DFT results

With DD-r²SCANH, we obtain for a tellurium substitutional on selenium (TeSe) (site 1 of 5) in Mg2Cd4SSe5 (space group Pm, #6) (substituted fraction x = 1/10) a computed width of the largest electronic gap close to EF of 2.614 eV and a computed energy of the lowest unoccupied state relative to the highest occupied state of 2.614 eV.
With HISS, we obtain for a sheet of HfV2SnS8 (space group Pm, #6) (1-layer) (remark: doubtful) a computed E_gap of 0.6 eV.
With PBEsol, we obtain for Ba2TaNbO6 (space group Fm-3m, #225) a volume per atom of 14 A^3/atom.
Calculations on In2Ga2STe3 (space group R3m, #160) with TM yield a density of states N(E) averaged over approximately EF ± 0.4 eV of 0.374 states/eV per atom.